Computed values

Q: What does r2SCAN+rVV10 give for SrCI (C2/m)?
A: The distance between nearest carbon atoms is 1.25 angstrom, the nearest-neighbour bond length d(Sr–C) is 2.79 angstrom and the nearest-neighbour bond length d(Sr–I) is 3.25 angstrom.

Q: What does r²SCAN give for GdLuV2O8 (I-4m2)?
A: The nearest-neighbour bond length d(V–O) is 1.70 angstrom, the nearest-neighbour bond length d(Lu–O) is 2.28 angstrom and the nearest-neighbour bond length d(Gd–O) is 2.31 angstrom.

Q: What does r²SCAN give for La3Pd3Ga (#12)?
A: The nearest-neighbour bond length d(Pd–Ga) is 2.50 angstrom, the distance between nearest palladium atoms is 2.93 angstrom and the nearest-neighbour bond length d(La–Pd) is 3.03 angstrom.

Q: What does r²SCAN give for Mn5Ni (#38)?
A: The distance between nearest manganese atoms is 2.51 angstrom and the nearest-neighbour bond length d(Mn–Ni) is 2.59 angstrom.

Q: What does r2SCAN+rVV10 give for BaRhPdBi2 (#11)?
A: The nearest-neighbour bond length d(Rh–Bi) is 2.70 angstrom, the nearest-neighbour bond length d(Pd–Bi) is 2.75 angstrom and the nearest-neighbour bond length d(Ba–Pd) is 3.31 angstrom.

Task: estimate the r²SCAN result for MgZrAg2 (#123).
Answer: nearest-neighbour bond length d(Mg–Ag) 2.85 angstrom and nearest-neighbour bond length d(Zr–Ag) 3.01 angstrom

Q: What does r²SCAN give for La5AgIn4 (#123)?
A: The nearest-neighbour bond length d(La–Ag) is 3.32 angstrom and the nearest-neighbour bond length d(La–In) is 3.40 angstrom.

Q: What does r2SCAN+U give for Sr3Cr2MoO9 (#164)?
A: The nearest-neighbour bond length d(Mo–O) is 1.91 angstrom, the nearest-neighbour bond length d(Cr–O) is 1.93 angstrom and the nearest-neighbour bond length d(Sr–O) is 2.64 angstrom.

Task: estimate the r²SCAN result for Sr3Mn2Sn7 (#65).
Answer: nearest-neighbour bond length d(Mn–Sn) 2.68 angstrom and nearest-neighbour bond length d(Sr–Sn) 3.39 angstrom

Task: estimate the r²SCAN result for Sc4ZnGaO (#63).
Answer: nearest-neighbour bond length d(Sc–O) 2.12 angstrom, nearest-neighbour bond length d(Sc–Zn) 2.77 angstrom and nearest-neighbour bond length d(Sc–Ga) 2.78 angstrom

Task: estimate the r²SCAN result for Ca3Pt4Cd8 (#225).
Answer: nearest-neighbour bond length d(Pt–Cd) 2.77 angstrom and nearest-neighbour bond length d(Ca–Pt) 2.87 angstrom

Task: estimate the r²SCAN result for MnCo3C (#221).
Answer: nearest-neighbour bond length d(Co–C) 1.87 angstrom and nearest-neighbour bond length d(Mn–Co) 2.65 angstrom

Task: estimate the r²SCAN result for Ba2ScPd3As4 (#115).
Answer: nearest-neighbour bond length d(Pd–As) 2.54 angstrom, nearest-neighbour bond length d(Sc–As) 2.70 angstrom and nearest-neighbour bond length d(Ba–As) 3.40 angstrom

Q: What does r2SCAN+U give for K2Fe2O(BO3)2 (P321)?
A: The nearest-neighbour bond length d(B–O) is 1.37 angstrom, the nearest-neighbour bond length d(Fe–O) is 1.81 angstrom and the nearest-neighbour bond length d(K–O) is 2.65 angstrom.

Task: estimate the r²SCAN result for PuMgAsN (#166).
Answer: nearest-neighbour bond length d(Pu–N) 2.19 angstrom and nearest-neighbour bond length d(Mg–As) 2.51 angstrom

Q: What does r²SCAN give for BaRh3Ge6 (#63)?
A: The nearest-neighbour bond length d(Rh–Ge) is 2.35 angstrom and the nearest-neighbour bond length d(Ba–Ge) is 3.29 angstrom.

Q: What does r2SCAN+rVV10 give for CdScInCl6 (#149)?
A: The nearest-neighbour bond length d(Sc–Cl) is 2.50 angstrom, the nearest-neighbour bond length d(Cd–Cl) is 2.63 angstrom and the nearest-neighbour bond length d(In–Cl) is 3.12 angstrom.

Task: estimate the r2SCAN+U+rVV10 result for W2NI8 (#2).
Answer: nearest-neighbour bond length d(W–N) 1.83 angstrom and nearest-neighbour bond length d(W–I) 2.70 angstrom

Q: What does r2SCAN+rVV10 give for KCdSb (#62)?
A: The nearest-neighbour bond length d(Cd–Sb) is 2.94 angstrom and the nearest-neighbour bond length d(K–Cd) is 3.45 angstrom.

Q: What does r²SCAN give for Ti4SiBi2 (#140)?
A: The distance between nearest silicon atoms is 2.46 angstrom, the nearest-neighbour bond length d(Ti–Si) is 2.58 angstrom and the nearest-neighbour bond length d(Ti–Bi) is 2.90 angstrom.

Q: What does r²SCAN give for Zr5Sb3Se (#193)?
A: The nearest-neighbour bond length d(Zr–Se) is 2.73 angstrom and the nearest-neighbour bond length d(Zr–Sb) is 2.93 angstrom.

Task: estimate the r2SCAN+U result for La2NiCoO6 (P21/c).
Answer: nearest-neighbour bond length d(Co–O) 1.90 angstrom, nearest-neighbour bond length d(Ni–O) 2.01 angstrom and nearest-neighbour bond length d(La–O) 2.42 angstrom

Task: estimate the r²SCAN result for La2Pt2GeAs (P-6m2).
Answer: nearest-neighbour bond length d(Pt–As) 2.51 angstrom, nearest-neighbour bond length d(Pt–Ge) 2.51 angstrom and nearest-neighbour bond length d(La–Pt) 3.26 angstrom

Task: estimate the r²SCAN result for Ta5Ru6Al (Immm).
Answer: nearest-neighbour bond length d(Ru–Al) 2.63 angstrom and nearest-neighbour bond length d(Ta–Ru) 2.65 angstrom

Task: estimate the r²SCAN result for Na2TlGaF6 (#146).
Answer: nearest-neighbour bond length d(Ga–F) 1.89 angstrom, nearest-neighbour bond length d(Na–F) 2.22 angstrom and nearest-neighbour bond length d(Tl–F) 2.56 angstrom

Task: estimate the r²SCAN result for SrRh (#62).
Answer: distance between nearest rhodium atoms 2.42 angstrom and nearest-neighbour bond length d(Sr–Rh) 3.05 angstrom

Q: What does r²SCAN give for Pr3Au6Sn5 (#59)?
A: The nearest-neighbour bond length d(Au–Sn) is 2.67 angstrom, the distance between nearest gold atoms is 2.88 angstrom and the nearest-neighbour bond length d(Pr–Au) is 3.28 angstrom.

Task: estimate the r²SCAN result for Sc5Sn3S (#193).
Answer: nearest-neighbour bond length d(Sc–S) 2.59 angstrom and nearest-neighbour bond length d(Sc–Sn) 2.97 angstrom

Task: estimate the r²SCAN result for Hf2NbPt (#123).
Answer: nearest-neighbour bond length d(Hf–Pt) 2.88 angstrom and nearest-neighbour bond length d(Hf–Nb) 2.92 angstrom

Q: What does r²SCAN give for Sc4C2BiAs (#187)?
A: The nearest-neighbour bond length d(Sc–C) is 2.28 angstrom, the nearest-neighbour bond length d(Sc–As) is 2.76 angstrom and the nearest-neighbour bond length d(Sc–Bi) is 3.23 angstrom.

Q: What does r2SCAN+rVV10 give for K2TiSeS2 (#63)?
A: The nearest-neighbour bond length d(Ti–Se) is 2.34 angstrom, the nearest-neighbour bond length d(Ti–S) is 2.39 angstrom and the nearest-neighbour bond length d(K–S) is 3.17 angstrom.

Task: estimate the r2SCAN+rVV10 result for C20H24Mo2N2O8 (#2).
Answer: nearest-neighbour bond length d(H–C) 1.08 angstrom, nearest-neighbour bond length d(C–O) 1.27 angstrom, nearest-neighbour bond length d(N–C) 1.34 angstrom, distance between nearest carbon atoms 1.39 angstrom and nearest-neighbour bond length d(Mo–O) 2.09 angstrom